First-principles data

Calculations on B on Si's site next to Ge on Si's site in α-quartz SiO2 (space group P3221) (net spin 1 μB at charge -2 and 0 μB at charge -3, in a metastable form at charge -3) with DD-r2SCAN (remark: one charge is never the lowest (negative U); the pair isn't bound at some charges; an unsure charge correction; such values missed their lab check) yield a vertical defect-to-conduction-band transition energy, initial charge -3 of 3.77 eV and a vertical transition energy for radiative hole capture, initial charge state -3 of 6.81 eV.